DFT results

Calculations on the (100) surface of WMoO4 (space group Cmmm) (7.0 Å film) with GGA-PBEsol yield a density of states within about 0.2 eV of the Fermi level of 0.476 states/eV per atom.

With PBE+D3(BJ), we obtain for CuBiOTe (space group P4/nmm) (remark: doubtful) a density of states within about 0.2 eV of the Fermi level of 0.073 states/eV per atom.